crystal & symmetry & functional & r2SCAN+U-derived photon energy of Mn(II) emission [eV] \\
\hline
BiCd2O2(PO4) & Pna21 & r2SCAN+U, scaled to measurement & 1.72 \\